formula, system, functional, remark, result
amorphous indium zinc oxide with an atomic In:Zn ratio of 1:1, "O atom (bonded to 1 In and 3 Zn; 2.98 Å from the defect) at an O vacancy (charge +2; the missing O was bonded to 4 In; nearest metals In at 2.2 Å, In at 2.3 Å, In at 2.4 Å, In at 2.8 Å and Zn at 3.2 Å)", r2SCAN, "not checked against measurements; a learned potential made the glass; without the cell's charged background, about 0.2 eV higher per unit of positive charge; with the core hole its sign may differ", O 1s XPS binding energy shift (initial-state approximation) referenced to the mean of all O sites in the defect-free film 0.06 eV; initial-state O 1s core-level binding energy shift relative to the same atom in the defect-free structure 0.31 eV
low-density a-InGaZnO₄ model with ρ = 5.53 g·cm⁻³, "O atom (bonded to 1 In and 2 Ga; 3.09 Å from the defect) (the higher in shift of 2 such) at an O vacancy with one H 2.7 Å away (charge -1; as H on metal; the missing O was bonded to 1 Ga and 2 Zn; the metals nearest to the vacant site are Ga at 1.4 Å, Zn at 1.8 Å, Ga at 2.9 Å, Zn at 3.4 Å and Ga at 3.7 Å)", r2SCAN, "not checked against measurements; a learned potential made the glass; metals trap two of the electrons, and in HSE06 such forms are almost never as stable as charge +1; without the cell's charged background, about 0.2 eV higher per unit of positive charge; with the core hole its sign may differ", O 1s XPS binding energy shift (initial-state approximation) referenced to the mean of all O sites in the defect-free film 0.05 eV; initial-state O 1s core-level binding energy shift relative to the same atom in the defect-free structure -0.42 eV
amorphous In-Zn oxide (In:Zn = 1:3), "O atom (bonded to 3 In and 1 Zn; to 3 In and 2 Zn without the defect; 2.93 Å from the defect) at an O vacancy (charge +2; the missing O was bonded to 1 In and 3 Zn; nearest metals Zn at 2.2 Å, Zn at 2.4 Å, Zn at 2.4 Å, In at 2.6 Å and Zn at 3.1 Å)", r2SCAN, "not checked against measurements; a learned potential made the glass; without the cell's charged background, about 0.2 eV higher per unit of positive charge; with the core hole its sign may differ", O 1s XPS binding energy shift (initial-state approximation) referenced to the mean of all O sites in the defect-free film 0.29 eV; initial-state O 1s core-level binding energy shift relative to the same atom in the defect-free structure 0.27 eV
amorphous gallium zinc oxide with an atomic Ga:Zn ratio of 1:2, "O atom (bonded to 3 Ga and 1 Zn; 3.72 Å from the defect) at interstitial H (charge +1; as a hydroxyl; nearest metals Ga at 2.4 Å, Zn at 2.4 Å, Zn at 2.5 Å, Zn at 2.9 Å and Zn at 3.0 Å)", r2SCAN, "not checked against measurements; a learned potential made the glass; includes a lasting rearrangement of the glass; without the cell's charged background, about 0.2 eV higher per unit of positive charge; with the core hole its sign may differ", O 1s XPS binding energy shift (initial-state approximation) referenced to the mean of all O sites in the defect-free film 1.03 eV; initial-state O 1s core-level binding energy shift relative to the same atom in the defect-free structure 0.24 eV
amorphous 1:1:2 indium-gallium-zinc oxide, "O atom (neighbours Ga at 1.83 Å (which has 4 O), Zn at 1.89 Å (3 O), In at 2.11 Å (5 O); 3.67 Å from the defect) at an O vacancy (charge +2; the missing O was bonded to 1 In and 2 Zn; nearest metals Zn at 2.0 Å, Zn at 2.4 Å, In at 2.7 Å, Ga at 3.1 Å and Ga at 3.5 Å)", r2SCAN, "not checked against measurements; a learned potential made the glass; without the cell's charged background, about 0.2 eV higher per unit of positive charge; with the core hole its sign may differ", O 1s XPS binding energy shift (initial-state approximation) referenced to the mean of all O sites in the defect-free film 0.28 eV; initial-state O 1s core-level binding energy shift relative to the same atom in the defect-free structure -0.61 eV
amorphous 10:1:1 indium-gallium-zinc oxide, "O atom (bonded to 3 In and 1 Zn; 3.26 Å from the defect) at an O vacancy with one H 2.6 Å away (charge -1; as H on metal; the missing O was bonded to 3 In; the metals nearest to the vacant site are In at 1.9 Å, In at 2.2 Å, In at 2.3 Å, In at 2.9 Å and Zn at 3.2 Å)", r2SCAN, "not checked against measurements; a learned potential made the glass; it may ionize in a larger cell; metals trap two of the electrons, and in HSE06 such forms are almost never as stable as charge +1; without the cell's charged background, about 0.2 eV higher per unit of positive charge; with the core hole its sign may differ", O 1s XPS binding energy shift (initial-state approximation) referenced to the mean of all O sites in the defect-free film -0.05 eV; initial-state O 1s core-level binding energy shift relative to the same atom in the defect-free structure -0.05 eV
amorphous 5:1:3 indium-gallium-zinc oxide, "O atom (bonded to 2 In and 2 Zn; 2.58 Å from the defect) at interstitial H (charge -1; as H on metal; nearest metals In at 1.8 Å, In at 2.0 Å, Zn at 2.5 Å, Zn at 2.7 Å and In at 2.9 Å)", r2SCAN, "not checked against measurements; a learned potential made the glass; usually not the lowest form at this charge; without the cell's charged background, about 0.2 eV higher per unit of positive charge; with the core hole its sign may differ", O 1s XPS binding energy shift (initial-state approximation) referenced to the mean of all O sites in the defect-free film -0.06 eV; initial-state O 1s core-level binding energy shift relative to the same atom in the defect-free structure 0.03 eV
amorphous indium zinc oxide with an atomic In:Zn ratio of 1:5, "O atom (bonded to 1 In and 3 Zn; 3.89 Å from the defect) at an O vacancy (charge +2; the missing O was bonded to 2 In and 2 Zn; nearest metals Zn at 2.0 Å, In at 2.4 Å, Zn at 2.6 Å, In at 2.9 Å and Zn at 3.3 Å)", r2SCAN, "not checked against measurements; a learned potential made the glass; without the cell's charged background, about 0.2 eV higher per unit of positive charge; with the core hole its sign may differ", O 1s XPS binding energy shift (initial-state approximation) referenced to the mean of all O sites in the defect-free film 0.02 eV; initial-state O 1s core-level binding energy shift relative to the same atom in the defect-free structure 0.00 eV
amorphous gallium zinc oxide with an atomic Ga:Zn ratio of 1:5, "O atom (bonded to 1 Ga and 3 Zn; 3.02 Å from the defect) at interstitial H (charge -1; as a hydroxyl; nearest metals Zn at 2.4 Å, Zn at 2.4 Å, Zn at 2.5 Å, Ga at 2.6 Å and Zn at 2.8 Å)", r2SCAN, "not checked against measurements; a learned potential made the glass; metals trap two of the electrons, and in HSE06 such forms are almost never as stable as charge +1; without the cell's charged background, about 0.2 eV higher per unit of positive charge; with the core hole its sign may differ", O 1s XPS binding energy shift (initial-state approximation) referenced to the mean of all O sites in the defect-free film -0.34 eV; initial-state O 1s core-level binding energy shift relative to the same atom in the defect-free structure 0.06 eV
amorphous gallium zinc oxide with an atomic Ga:Zn ratio of 1:1, interstitial H (charge -1), r2SCAN, "not checked against measurements; a learned potential made the glass; without the cell's charged background, about 0.2 eV higher per unit of positive charge; with the core hole its sign may differ; some sites aren't minima in HSE06; some sites include a lasting rearrangement of the glass; most sites probably have a lower form", "ΔBE(O 1s) (initial state, with defect minus without for the same atoms, mean over O at r ≤ 4 Å from the defect, 34-site average) -0.14 eV; defect-induced change in the average initial-state 1s binding energy of the same oxygen atoms within 4 Å of the defect (minimum across 34 sites) -0.29 eV; initial-state ΔE_B(O 1s) (mean for the defect's O neighbors within 4 Å, referenced to the same atoms in the defect-free cell, highest of 34 sites) 0.05 eV"
amorphous indium gallium oxide with an atomic In:Ga ratio of 1:1, "O atom (bonded to 3 In; 3.34 Å from the defect) at an O vacancy holding one H (charge -1; as H on metal; the missing O was bonded to 2 In and 1 Ga; nearest metals Ga at 1.9 Å, In at 2.3 Å, In at 2.5 Å, In at 3.6 Å and Ga at 3.7 Å)", r2SCAN, "not checked against measurements; a learned potential made the glass; it may ionize in a larger cell; metals trap two of the electrons, and in HSE06 such forms are almost never as stable as charge +1; without the cell's charged background, about 0.2 eV higher per unit of positive charge; with the core hole its sign may differ", O 1s XPS binding energy shift (initial-state approximation) referenced to the mean of all O sites in the defect-free film -0.19 eV; initial-state O 1s core-level binding energy shift relative to the same atom in the defect-free structure 0.11 eV
amorphous 3:2:1 indium-gallium-zinc oxide, "O atom (neighbours Ga at 1.84 Å (which has 5 O), In at 2.03 Å (5 O), In at 2.15 Å (6 O)), quenched structure 4, no defects", r2SCAN, not checked against measurements; a learned potential made the glass, O 1s XPS binding energy shift (initial-state approximation) referenced to the mean of all O sites in the defect-free film -0.31 eV